Calculated properties

DD-PBE0 on HSE06 geometries gives P on Ge's site next to Sb on Si's site in zinc-blende SiGe in F-43m (an ordered alloy, charge +1, spin 1/2, about C3v symmetry, nucleus: P with 3 Si at 2.29 Å and 1 Sb at 2.76 Å, part of the defect and with the most spin) a Voronoi spin population of the atom of 0.228 electrons. r2SCAN+rVV10 gives wz-Al$_{0.75}$Sc$_{0.25}$N:Zn,Zr with 4.17% Zn and 4.17% Zr as percentages of all cation sites (zero stress, one Al$_{32}$Sc$_{12}$Zr$_2$Zn$_2$N$_{48}$ SQS supercell, coherent switching path through the planar layered-hexagonal structure) a mean anion travel with respect to the cation sublattice of 1.074 angstrom and an average dynamical charge per anion along the switching path of -3.01 e. r2SCAN+rVV10 gives polar o-ZrO$_2$ with 6.25% of the cations replaced by Ba and 3.12% of the O sites left vacant as compensation (polar-phase (001) in-plane lattice, ε$_∥$ = +2%, this phase in its lowest-energy epitaxial orientation, single quasirandom Zr$_{30}$Ba$_2$O$_{62}$ supercell) (remark: not checked against measurements) a shortest lattice parameter of the pseudocubic cell of 5.014 angstrom, an intermediate edge length of the pseudocubic cell of 5.157 angstrom and a longest pseudocubic axis of 5.422 angstrom. HSE06 ΔSCF on r2SCAN geometries gives an O atom (neighbours Ga at 1.84 Å (which has 4 O), In at 2.02 Å (6 O), In at 2.10 Å (6 O); 2.98 Å from the defect) at an O vacancy (charge 0; the missing O was bonded to 2 Ga and 1 Zn; nearest metals Ga at 1.5 Å, Ga at 1.7 Å, Zn at 2.1 Å, Ga at 3.2 Å and In at 3.5 Å) in amorphous In-Ga-Zn-O (In:Ga:Zn = 10:1:1) (remark: not checked against measurements; a learned potential made the glass; it may ionize in a larger cell) a ΔE$_B$(O 1s) with respect to the pristine-film O average of -0.40 eV. binary-encounter-Bethe (BEB) theory on G0W0 levels//ωB97X-D3(BJ) predicts that gaseous GaH2(OH) (name: dihydrido(hydroxo)gallium) (remark: not checked against measurements) has a Maxwellian electron-impact ionization rate coefficient at T$_e$ = 2 eV of 9.5e-17 m³/s, a Maxwellian electron-impact ionization rate coefficient at T$_e$ = 3 eV of 9.3e-16 m³/s, a Maxwellian electron-impact ionization rate coefficient at T$_e$ = 5 eV of 6.8e-15 m³/s and a Maxwellian electron-impact ionization rate coefficient at T$_e$ = 10 eV of 3.7e-14 m³/s. rev-vdW-DF2 predicts that the reaction Al(hfac)(CH3)* → Al(hfac)* + CH3* on Rh(100) (hfac: hexafluoroacetylacetonate) (remark: this method puts whole depositions too far uphill) has a reaction energy at infinite separation of the adsorbed species of 0.47 eV. binary-encounter-Bethe (BEB) theory on G0W0 levels//ωB97X-D3(BJ) predicts that gaseous InH(OiPr) (name: hydrido(isopropoxo)indium) (remark: not checked against measurements) has an electron energy at the peak of the ionisation cross section of 76 eV. r²SCAN predicts that an interstitial Mo atom in a-SiOₓ (x = 1.5) (q = 0 e, averaged over the simulation cells) (remark: not checked against measurements; the glass is a bond-switching model; an electronic state is unsure) has an E$_m$ for migration 10 Å away from the lowest-energy site of 3.58 eV.